Calculated properties

crystal	case	functional	remark	O 1s XPS peak position on a binding-energy scale zeroed at the adsorbate-free surface's vacuum level and calibrated with one measured line [eV]	XPS chemical shift of O 1s from the substrate component [eV]
amorphous SiO₂ with 4.1 Si-CH₃ groups/nm²	O atom (in OH; bonded to H, and to Si of the surface) of reacted OH (bonded to the surface, from which CH3 came loose), surface concentration Γ = 0.69 nm⁻²	HSE06 ΔSCF on r2SCAN+rVV10 geometries	its lab check passed, but had no case like this; one small patch, and a learned potential made the glass; other products may be lower	537.72	0.44